With ωB97M-V//ωB97X-D3(BJ), we obtain for the gas-phase addition reaction of WOCl₄ with BH₃ giving WH(BH₂O)Cl₄ (remark: not checked against measurements) a transition-state enthalpy at 298 K (relative to the separated reactants, singlet path, step 1 of 2) of 6.4 kJ/mol.
Calculations on the gas-phase protolysis MoH2Cp2 + N2H4 → MoH(NH2NH)Cp2 + H2 with ωB97M-V//ωB97X-D3(BJ) (remark: this method missed its lab check on activation energies; one step's saddle wasn't found in DFT) yield a transition-state enthalpy at 298 K (relative to the separated reactants, singlet path, step 1 of 2) of 257.0 kJ/mol.
Calculations on the gas-phase ligand exchange TiBr4 + Zn(C2H5)2 → Ti(C2H5)Br3 + Zn(C2H5)Br with PBE0-D3(BJ)//ωB97X-D3(BJ) (remark: not checked against measurements; part of the path wasn't followed, so the barrier may be higher) yield a transition-state enthalpy at 298 K (relative to the separated reactants, singlet path) of -5.7 kJ/mol.
With ωB97M-V//ωB97X-D3(BJ), we obtain for the gas-phase ligand-exchange reaction Rh(CH₂CHCH₂)₃ + Al(C₂H₅)₃ → Rh(CH₂CHCH₂)₂(C₂H₅) + Al(CH₂CHCH₂)(C₂H₅)₂ (remark: not checked against measurements; DFT didn't confirm the whole path; part of the path wasn't followed, so the barrier may be higher) a transition-state enthalpy at 298 K (relative to the separated reactants, singlet path, step 1 of 2) of 19.6 kJ/mol.
Calculations on the gas-phase protolysis Ru(CH3)Cp(CO)2 + HCl → RuCpCl(CO)2 + CH4 with PBE0-D3(BJ)//ωB97X-D3(BJ) (remark: the same calculation in ωB97M-V missed its lab check on activation energies; one step's saddle wasn't found in DFT) yield a transition-state enthalpy at 298 K (relative to the separated reactants, singlet path, step 1 of 2) of 78.0 kJ/mol.
Calculations on the reaction of RhCl(PF₃)₂ with Si₂H₆ to form Rh(SiH₃)(PF₃)₂ and SiH₃Cl in the gas phase with ωB97M-V//ωB97X-D3(BJ) (remark: not checked against measurements; a far lower saddle may exist) yield a transition-state enthalpy at 298 K (relative to the separated reactants, singlet path, step 2 of 2) of -94.6 kJ/mol.
Calculations on the gas-phase ligand exchange NiCp2 + Al(CH3)3 → Ni(CH3)Cp + Al(CH3)2Cp with PW6B95-D3(BJ)//ωB97X-D3(BJ) (remark: not checked against measurements; one step's saddle wasn't found in DFT) yield a transition-state enthalpy at 298 K (relative to the separated reactants, triplet path, step 1 of 2) of 24.1 kJ/mol.
Calculations on the gas-phase oxidative addition Rh(acac) + H2 → RhH2(acac) (acac: acetylacetonate) with PBE0-D3(BJ)//ωB97X-D3(BJ) (remark: the same calculation in ωB97M-V missed its lab check on activation energies; a ground state's spin is unsure; a lower saddle may exist) yield a transition-state enthalpy at 298 K (relative to the separated reactants, singlet path, step 2 of 2) of -66.1 kJ/mol.
Calculations on the gas-phase ligand exchange Nb((CH3)3CN)(N(CH3)2)3 + AlH3 → NbH((CH3)3CN)(N(CH3)2)2 + AlH2(N(CH3)2) with r²SCAN-D4//ωB97X-D3(BJ) (remark: not checked against measurements) yield a transition-state enthalpy at 298 K (relative to the separated reactants, singlet path, step 2 of 2) of -119.5 kJ/mol.
With CCSD(T)//ωB97X-D3(BJ), we obtain for the gas-phase ligand exchange WOF4 + BH3 → WH(O)F3 + BH2F (remark: not checked against measurements; its basis overbinds saddles with such heavy atoms, so the barrier is probably too low) a transition-state enthalpy at 298 K (relative to the separated reactants, singlet path, step 2 of 2) of -34.4 kJ/mol.
With PW6B95-D3(BJ)//ωB97X-D3(BJ), we obtain for the gas-phase abstraction RhCl(PF3)2 + H → Rh(PF3)2 + HCl (remark: the same calculation in ωB97M-V missed its lab check on activation energies; the saddle lies below the separated products; part of the path wasn't followed, so the barrier may be higher) a transition-state enthalpy at 298 K (relative to the separated reactants, doublet path) of -125.9 kJ/mol.
With ωB97M-V//ωB97X-D3(BJ), we obtain for the gas-phase silylation Rh(C2H4)2Cp + SiH4 → Rh(C2H4)2(SiH3) + CpH (remark: not checked against measurements; a lower saddle may exist) a transition-state enthalpy at 298 K (relative to the separated reactants, singlet path, step 2 of 2) of 122.2 kJ/mol.
Calculations on the oxidative addition reaction Ru(CO)₃ + CH₃CH₂I → Ru(C₂H₅)I(CO)₃ in the gas phase with ωB97M-V//ωB97X-D3(BJ) (remark: this method missed its lab check on activation energies; a lower saddle may exist; part of the path wasn't followed, so the barrier may be higher; backside and radical paths weren't searched) yield a transition-state enthalpy at 298 K (relative to the separated reactants, singlet path) of -69.7 kJ/mol.
Calculations on the gas-phase reaction Ru(C2H5)Cp(CO)2 + SiCl(OSiH3)3 → RuCpCl(CO)2 + Si(OSiH3)3(CH2CH3) (second reactant: a molecular model of a chloride; surface modeled: silica) with r²SCAN-D4//ωB97X-D3(BJ) (remark: not checked against measurements) yield a transition-state enthalpy at 298 K (relative to the separated reactants, singlet path, step 2 of 2) of 130.2 kJ/mol.
Calculations on the oxidative addition reaction Ni(CO)₃ + H₂ → NiH₂(CO)₃ in the gas phase with ωB97M-V//ωB97X-D3(BJ) (remark: this method missed its lab check on activation energies) yield a transition-state enthalpy at 298 K (relative to the separated reactants, singlet path, step 2 of 2) of 153.5 kJ/mol.
With PBE0-D3(BJ)//ωB97X-D3(BJ), we obtain for the gas-phase oxidative addition Ru(dmbd)(CO)2 + CH4 → RuH(dmbd)(CH3)(CO)2 (dmbd: 2,3-dimethylbutadiene) (remark: the same calculation in ωB97M-V missed its lab check on activation energies) a transition-state enthalpy at 298 K (relative to the separated reactants, singlet path, step 2 of 2) of 56.5 kJ/mol.
With r²SCAN-D4//ωB97X-D3(BJ), we obtain for the oxidative addition reaction Pt(CH₃)₂(CO) + H₂ → PtH₂(CH₃)₂(CO) in the gas phase (remark: the same calculation in ωB97M-V missed its lab check on activation energies; strong spin-orbit coupling is left out) a transition-state enthalpy at 298 K (relative to the separated reactants, triplet path, step 1 of 2) of 160.9 kJ/mol.
Calculations on the gas-phase oxygen transfer Ru(PhEt) + N2O → RuO(PhEt) + N2 (PhEt: ethylbenzene) with PW6B95-D3(BJ)//ωB97X-D3(BJ) (ωB97X-V for some structures) (remark: the same calculation in ωB97M-V missed its lab check on activation energies; a lower saddle may exist) yield a transition-state enthalpy at 298 K (relative to the separated reactants, triplet path, step 2 of 2) of -71.0 kJ/mol.
With PW6B95-D3(BJ)//ωB97X-D3(BJ), we obtain for the gas-phase addition OsO4 + BH3 → OsH(O)3(BH2O) (remark: not checked against measurements; DFT didn't confirm the whole path) a transition-state enthalpy at 298 K (relative to the separated reactants, singlet path, step 2 of 2) of -15.8 kJ/mol.
Calculations on the gas-phase ligand exchange Ir(MeCp)(chd) + AlCl3 → Ir(chd)Cl + Al(MeCp)Cl2 (chd: 1,3-cyclohexadiene) with PBE0-D3(BJ)//ωB97X-D3(BJ) (remark: not checked against measurements) yield a transition-state enthalpy at 298 K (relative to the separated reactants, singlet path, step 1 of 2) of 6.7 kJ/mol.
Calculations on the reaction of PtCl₂(CO)₂ with Si₂H₆ to form Pt(SiH₃)Cl(CO)₂ and SiH₃Cl in the gas phase with PW6B95-D3(BJ)//ωB97X-D3(BJ) (remark: not checked against measurements; a run didn't converge; a far lower saddle may exist) yield a transition-state enthalpy at 298 K (relative to the separated reactants, singlet path, step 1 of 2) of 104.9 kJ/mol.
With PW6B95-D3(BJ)//ωB97X-D3(BJ), we obtain for the gas-phase addition reaction of MoO₂Br₂ with HCHO giving Mo(HCOO)(OH)Br₂ (remark: not checked against measurements) a transition-state enthalpy at 298 K (relative to the separated reactants, singlet path, step 2 of 2) of 189.0 kJ/mol.
Calculations on the gas-phase reaction HCl + Si(NH2)4 → NH3 + SiCl(NH2)3 (second reactant: a molecular model of an amino group; surface modeled: silicon nitride) with PBE0-D3(BJ)//ωB97X-D3(BJ) (remark: not checked against measurements) yield a transition-state enthalpy at 298 K (relative to the separated reactants, singlet path, step 1 of 2) of -53.6 kJ/mol.
Calculations on the gas-phase oxygen transfer Ru(C6H6) + N2O → RuO(C6H6) + N2 with PW6B95-D3(BJ)//ωB97X-D3(BJ) (ωB97X-V for some structures) (remark: the same calculation in ωB97M-V missed its lab check on activation energies; DFT didn't confirm the whole path) yield a transition-state enthalpy at 298 K (relative to the separated reactants, triplet path, step 2 of 2) of -62.7 kJ/mol.